Computed values

At the DFT-PBE level, Gd₂CuO₄ (I4/mmm, no. 139) (biaxial ε_∥ = -3%, (001) plane) shows a perpendicular strain ε_⊥ along the (001) normal of 1.632 %.